First-principles data

Calculations on EuRh2Sb in Cmcm with GGA-PBEsol yield a f-electron excitation energy to the unoccupied bands in the Hubbard-I approximation of 6.4 eV. Calculations on Fe3C-type Pt3Si with r²SCAN yield a volume of 14.8 Å3/atom.